Simulation summary

Calculations on CsKVF₇ [Pmmn] with r²SCAN+U yield a density of 3.37 g/cm³ and an energy above competing phases of 48 meV/atom.
Calculations on mercury chromium selenide [P6₃mc] with r2SCAN yield a density of 6.60 g/cm³, an energy above competing phases of 61 meV/atom and a cohesive energy of 3.15 eV/atom.
With r2SCAN, we obtain for double perovskite La₂NiTiO₆ a density of 6.59 g/cm³, an energy above competing phases of -30 meV/atom and a cohesive energy of 6.63 eV/atom.
Calculations on SrCdSiS₄ [Ama2] with PBE yield a density of 3.42 g/cm³, an energy above competing phases of -12 meV/atom and a cohesive energy of 3.88 eV/atom. As measured, SrCdSiS4 (orthorhombic) has a density of 3.559 g/cm³ (single crystal, calculated from X-ray cell).
Calculations on Ca2Lu2O5 [R3m] with r2SCAN yield a density of 6.82 g/cm³, an energy above competing phases of 167 meV/atom and a cohesive energy of 6.41 eV/atom.
Calculations on KBi2 [P63/mmc] with PBE yield a density of 6.84 g/cm³, an energy above competing phases of 30 meV/atom, a cohesive energy of 2.26 eV/atom and a states at Fermi level of 0.51 per eV per atom.
Calculations on KAsO3 [R-3] with r2SCAN yield a density of 2.79 g/cm³, an energy above competing phases of 16 meV/atom and a cohesive energy of 4.10 eV/atom.
Calculations on C6H3O2NCl2 [P21/m] with r²SCAN+D4 yield a density of 1.81 g/cm³ and an energy above competing phases of 452 meV/atom.
Calculations on Rb₂O₃(ClO₄) [Pmn2₁] with r2SCAN yield a density of 2.68 g/cm³, an energy above competing phases of 50 meV/atom and a cohesive energy of 2.96 eV/atom.
Calculations on Sr₂MgPoO₆ [R3] with r2SCAN yield a density of 5.68 g/cm³, an energy above competing phases of 87 meV/atom and a cohesive energy of 4.66 eV/atom.
With r²SCAN+U, we obtain for spinel Ni₃O₄ a density of 5.84 g/cm³ and a states at Fermi level of 0.39 per eV per atom.
With r²SCAN+rVV10, we obtain for NiBO₃ [R-3] a density of 4.79 g/cm³, an energy above competing phases of 28 meV/atom and a cohesive energy of 5.78 eV/atom.
Calculations on LaZn₃P₃ [P6₃/mmc] with r2SCAN yield a density of 4.96 g/cm³, an energy above competing phases of 7 meV/atom and a cohesive energy of 3.40 eV/atom.
Calculations on CrAsS₄ [P2/m] with PBE yield a density of 3.09 g/cm³, a cohesive energy of 3.53 eV/atom and a states at Fermi level of 0.26 per eV per atom.
With r²SCAN+rVV10, we obtain for CsTc₃Te₆ [P-1] a density of 6.07 g/cm³, an energy above competing phases of 47 meV/atom and a cohesive energy of 3.98 eV/atom.
Calculations on CuWO₃F₂ [P2₁/m] with r2SCAN yield a density of 6.23 g/cm³ and a cohesive energy of 5.29 eV/atom.
Calculations on LiThNF₂ [I4₁/amd] with r²SCAN+rVV10 yield a density of 7.34 g/cm³, an energy above competing phases of 79 meV/atom and a cohesive energy of 6.03 eV/atom.
With r²SCAN+U, we obtain for KAgNi₂F₆ [Pmc2₁] a density of 5.02 g/cm³ and an energy above competing phases of 10 meV/atom.
Calculations on NbTe₂Cl₅ [P-1] with r²SCAN+rVV10 yield a density of 3.87 g/cm³, an energy above competing phases of 55 meV/atom and a cohesive energy of 3.42 eV/atom.
Calculations on FeNiP [P4/nmm] with r²SCAN+rVV10 yield a density of 7.15 g/cm³, an energy above competing phases of 33 meV/atom, a cohesive energy of 4.88 eV/atom and a states at Fermi level of 0.30 per eV per atom.
Calculations on MnRhSb [F-43m] with PBE yield a density of 8.18 g/cm³, an energy above competing phases of 85 meV/atom, a cohesive energy of 4.34 eV/atom and a states at Fermi level of 0.65 per eV per atom.
Calculations on PrIrAl4Si2 [P4/mmm] with PBE yield a density of 5.62 g/cm³, an energy above competing phases of -24 meV/atom and a states at Fermi level of 0.26 per eV per atom.
Calculations on RbSbSe₂ [R-3m] with r2SCAN yield a density of 4.88 g/cm³, an energy above competing phases of 61 meV/atom and a cohesive energy of 2.85 eV/atom.
With r2SCAN, we obtain for K₂Fe₂O₃Se [C2] a density of 3.37 g/cm³ and a cohesive energy of 4.32 eV/atom.
Calculations on La₂IrAu [Pbcm] with r2SCAN yield a density of 10.62 g/cm³, a cohesive energy of 5.49 eV/atom and a states at Fermi level of 0.68 per eV per atom.
With r²SCAN+U, we obtain for MnFeGaO₄ [Cm] a density of 5.31 g/cm³ and an energy above competing phases of 54 meV/atom.
Calculations on Rb₇Mn₄F₁₈ [R3m] with r²SCAN+U yield a density of 3.12 g/cm³ and an energy above competing phases of 54 meV/atom.
Calculations on V₆GeSe [Pm-3] with PBE yield a density of 7.13 g/cm³, an energy above competing phases of 12 meV/atom, a cohesive energy of 5.17 eV/atom and a states at Fermi level of 0.48 per eV per atom.
With r²SCAN+D3, we obtain for LaSeI [R-3m] a density of 5.07 g/cm³ and an energy above competing phases of 28 meV/atom.
With r2SCAN, we obtain for GaTaN₂ [R-3m] a density of 10.89 g/cm³.
Calculations on TiOF2 [P6mm] with r²SCAN+U yield a density of 2.72 g/cm³ and an energy above competing phases of 89 meV/atom. As measured, TiOF2 (cubic, Pm-3m) has a density of 3.09 g/cm³ (X-ray diffraction).
Calculations on beryllium fluoride [P6₃/mmc] with r2SCAN yield a density of 1.40 g/cm³, an energy above competing phases of 27 meV/atom and a cohesive energy of 5.33 eV/atom. Experimentally, BeF2 (amorphous, glass) has a density of 1.982 g/cm³. Experimentally, BeF2 (phase not stated) has a cohesive energy of 1502 kJ/mol, or 5.189 eV per atom (atomization energy of the solid, per formula unit).